DFT results

1. CoNi2Sb4Ti (space group P3m1): r²SCAN+rVV10 largest site-resolved magnetic moment 0.49 Bohr magnetons, magnetisation μ_0M 0.00 T, magnitude of the spin polarisation of the Fermi-level density of states 2 %, energy by which FM order is favored over the best competing order 6 meV per magnetic atom
2. manganese diselenide (space group Pnnm): r²SCAN largest site-resolved magnetic moment 4.31 Bohr magnetons, magnetisation μ_0M 0.00 T, energy by which FM order is favored over the best competing order -86 meV per magnetic atom [expt.: MnSe2 (P-3m1): saturation moment per atom = 1.3 μB (monolayer, film, approximate, MBE-grown on GaSe-seeded GaAs); MnSe2 (cubic, Pa-3): ordered moment = 5 μB (for Mn, 4.2 K)]
3. Mo2O6Sb (space group P42/mnm): r²SCAN+U largest site-resolved magnetic moment 1.68 Bohr magnetons, magnetisation μ_0M 0.00 T, energy by which FM order is favored over the best competing order -39 meV per magnetic atom
4. AuSb5Ti3 (space group P-1): r²SCAN+rVV10 (remark: the magnetic order is undecided) largest site-resolved magnetic moment 0.83 Bohr magnetons, magnetisation μ_0M 0.02 T, magnitude of the spin polarisation of the Fermi-level density of states 5 %, energy by which FM order is favored over the best competing order -2 meV per magnetic atom
5. NbS8Sc4 (space group R-3m): r²SCAN largest site-resolved magnetic moment 0.30 Bohr magnetons, magnetisation μ_0M 0.00 T, magnitude of the spin polarisation of the Fermi-level density of states 0.00 %, energy by which FM order is favored over the best competing order -5 meV per magnetic atom
6. Cd3Cr8S16Zn (space group P63mc): r²SCAN largest site-resolved magnetic moment 2.87 Bohr magnetons, magnetisation μ_0M 0.53 T, energy by which FM order is favored over the best competing order 3 meV per magnetic atom
7. CFe2GeTh (space group P63/mmc): r²SCAN largest site-resolved magnetic moment 2.33 Bohr magnetons, magnetisation μ_0M 0.00 T, magnitude of the spin polarisation of the Fermi-level density of states 0.00 %, energy by which FM order is favored over the best competing order -142 meV per magnetic atom
8. Ag2As4Fe3Hf (space group Pm): r²SCAN+rVV10 largest site-resolved magnetic moment 2.76 Bohr magnetons, magnetisation μ_0M 0.00 T, magnitude of the spin polarisation of the Fermi-level density of states 5 %, energy by which FM order is favored over the best competing order -64 meV per magnetic atom
9. MnAl2 (space group Immm): r²SCAN largest site-resolved magnetic moment 3.02 Bohr magnetons, magnetisation μ_0M 0.00 T, magnitude of the spin polarisation of the Fermi-level density of states 0.00 %, energy by which FM order is favored over the best competing order -124 meV per magnetic atom
10. Cr7Lu2N9 (space group C2/m): HSE06 largest site-resolved magnetic moment 2.53 Bohr magnetons, magnetisation μ_0M 0.00 T, energy by which FM order is favored over the best competing order -135 meV per magnetic atom
11. Fe3Ni3Sb4 (space group C2/m): r²SCAN+rVV10 (remark: the magnetic order is undecided) largest site-resolved magnetic moment 2.92 Bohr magnetons, magnetisation μ_0M 0.58 T, magnitude of the spin polarisation of the Fermi-level density of states 10 %, energy by which FM order is favored over the best competing order 0.0 meV per magnetic atom
12. La2Ni2Se5 (space group Cmc21): r²SCAN+rVV10 largest site-resolved magnetic moment 1.32 Bohr magnetons, magnetisation μ_0M 0.00 T, energy by which FM order is favored over the best competing order -36 meV per magnetic atom
13. LiMgN6Ti3V (space group C2): r²SCAN largest site-resolved magnetic moment 1.05 Bohr magnetons, magnetisation μ_0M 0.00 T, magnitude of the spin polarisation of the Fermi-level density of states 0.00 %, energy by which FM order is favored over the best competing order -36 meV per magnetic atom
14. AlCu3Ti2 (space group P63/mmc): r²SCAN largest site-resolved magnetic moment 1.09 Bohr magnetons, magnetisation μ_0M 0.43 T, magnitude of the spin polarisation of the Fermi-level density of states 4 %, energy by which FM order is favored over the best competing order 74 meV per magnetic atom
15. Hf2Ni2O12Ti3 (space group Pc): r²SCAN+U largest site-resolved magnetic moment 1.69 Bohr magnetons, magnetisation μ_0M 0.11 T, energy by which FM order is favored over the best competing order -3 meV per magnetic atom
16. O5Pd2SiZn (space group P4/nmm): r²SCAN largest site-resolved magnetic moment 1.19 Bohr magnetons, magnetisation μ_0M 0.00 T, energy by which FM order is favored over the best competing order -132 meV per magnetic atom
17. WFeBi2 (space group P4/nmm): r²SCAN+rVV10 (remark: the magnetic order is undecided) largest site-resolved magnetic moment 2.98 Bohr magnetons, magnetisation μ_0M 0.34 T, magnitude of the spin polarisation of the Fermi-level density of states 18 %, energy by which FM order is favored over the best competing order 0.0 meV per magnetic atom
18. Ni4SiSr (space group Pnma): r²SCAN (remark: the magnetic order is undecided) largest site-resolved magnetic moment 0.40 Bohr magnetons, magnetisation μ_0M 0.12 T, magnitude of the spin polarisation of the Fermi-level density of states 22 %, energy by which FM order is favored over the best competing order 1 meV per magnetic atom
19. CuGe4O12Yb2 (space group P-1): r²SCAN+U (remark: the magnetic order is undecided) largest site-resolved magnetic moment 0.95 Bohr magnetons, magnetisation μ_0M 0.14 T, energy by which FM order is favored over the best competing order -5 meV per magnetic atom
20. Rb2CuPd2S4 (space group Fmmm): r²SCAN+rVV10 largest site-resolved magnetic moment 0.34 Bohr magnetons, magnetisation μ_0M 0.00 T, energy by which FM order is favored over the best competing order -29 meV per magnetic atom
21. CuO3Zn2 (space group Pm): r²SCAN largest site-resolved magnetic moment 0.61 Bohr magnetons, magnetisation μ_0M 0.00 T, energy by which FM order is favored over the best competing order -4 meV per magnetic atom
22. IrO5Ru (space group P42/mnm): r²SCAN+rVV10 (remark: the magnetic order is undecided) largest site-resolved magnetic moment 0.18 Bohr magnetons, magnetisation μ_0M 0.00 T, magnitude of the spin polarisation of the Fermi-level density of states 0.00 %, energy by which FM order is favored over the best competing order -1 meV per magnetic atom
23. CoCuInO4 (space group P4122): r²SCAN+U largest site-resolved magnetic moment 2.43 Bohr magnetons, magnetisation μ_0M 0.15 T, energy by which FM order is favored over the best competing order -62 meV per magnetic atom
24. Mg2MnVO4 (space group P2/m): r²SCAN largest site-resolved magnetic moment 4.08 Bohr magnetons, magnetisation μ_0M 0.00 T, energy by which FM order is favored over the best competing order -210 meV per magnetic atom